* C20H16Br2 (P-1), +0.8% biaxial strain in the (001) plane: r²SCAN+D3(BJ) E(ε) − E(0) 0.090 meV atom⁻¹, average of the two in-plane principal stresses (tension taken as positive) 0.201 GPa
* tetragonal Ru3Co2 (I4/mmm, no. 139), ε_[001] = -1.2%, uniaxial: DFT-LDA E(ε) − E(0) 1.620 meV atom⁻¹, σ (uniaxial, tension positive) -3.579 GPa
* rhombohedral FeZnPb2O6 (R3, no. 146), ε_[0001] = +3%, uniaxial: r²SCAN (remark: doubtful) E(ε) − E(0) 41.13 meV atom⁻¹
* orthorhombic NiAl3 (Pmmm, no. 47), (001) biaxial strain, ε∥ = +1.6%, ε⊥ = 0: EAM (force field) E(ε) − E(0) 5.901 meV atom⁻¹, average of the two in-plane principal stresses (tension taken as positive) 3.995 GPa
* monoclinic Nb2TaMo6 (C2/m, no. 12), -4.5% strain along [100], no Poisson relaxation: PET-OMat-S (machine-learned potential) E(ε) − E(0) 38.89 meV atom⁻¹, σ (uniaxial, tension positive) -18.08 GPa
* monoclinic C6H2F4O2 (P21/c, no. 14), +3% equibiaxial strain in (010): PET-MAD-S 1.6+D3(BJ) (machine-learned potential) E(ε) − E(0) 1.929 meV atom⁻¹, average of the two in-plane principal stresses (tension taken as positive) 0.894 GPa
* monoclinic SbAs5S3Se6 (Cm, no. 8), ε_[100] = +3%, uniaxial: PET-OMAD-S+D3(BJ) (machine-learned potential) E(ε) − E(0) 3.680 meV atom⁻¹, σ (uniaxial, tension positive) 1.909 GPa
* Zr2Ti5C3N4 (R3m), +1.2% biaxial strain in the (0001) plane: GFN1-xTB (tight binding) (remark: doubtful: the run may have ended in a false, metastable or unconverged electronic or spin state) E(ε) − E(0) -80.77 meV atom⁻¹
* θ-Al2O3 (C2/m, no. 12), +3.6% strain along [100], no Poisson relaxation: rigid-ion Morse (force field) E(ε) − E(0) 9.870 meV atom⁻¹, σ (uniaxial, tension positive) 9.688 GPa
* tetragonal InGaBi2 (I-42d, no. 122), (001) biaxial strain, ε∥ = +3.6%, ε⊥ = 0: PET-OMAD-S (machine-learned potential) E(ε) − E(0) 20.76 meV atom⁻¹, average of the two in-plane principal stresses (tension taken as positive) 2.494 GPa
* monoclinic Hf2Zr2Se7Te (Cm, no. 8), ε_[001] = +2%, uniaxial: r²SCAN+D3(BJ) E(ε) − E(0) 3.420 meV atom⁻¹, σ (uniaxial, tension positive) 2.091 GPa
* wurtzite InAs (P63mc), +2.25% shear strain between [0001] and [1-100]: GGA-PBEsol E(ε) − E(0) 0.908 meV atom⁻¹, shearing stress 0.463 GPa
* orthorhombic Mn2Ni4PtPd (Pmmm, no. 47), (001) biaxial strain, ε∥ = +2.25%, ε⊥ = 0: MACE-MPA-0 (machine-learned potential) E(ε) − E(0) 15.43 meV atom⁻¹, average of the two in-plane principal stresses (tension taken as positive) 8.063 GPa
* C4H5BrClN3 (P-1), +4.5% biaxial strain in the (001) plane: r²SCAN+rVV10 E(ε) − E(0) 2.628 meV atom⁻¹, average of the two in-plane principal stresses (tension taken as positive) 0.633 GPa
* monoclinic Ge4Sn4S2Te5Se (P2/m, no. 10), +3% equibiaxial strain in (001): GGA-PBEsol E(ε) − E(0) 11.15 meV atom⁻¹, average of the two in-plane principal stresses (tension taken as positive) 2.293 GPa
* rhombohedral Mn3GaVSe8 (R3m, no. 160), +0.5% equibiaxial strain in (0001): MACE-MPA-0 (machine-learned potential) E(ε) − E(0) 0.286 meV atom⁻¹, average of the two in-plane principal stresses (tension taken as positive) 0.427 GPa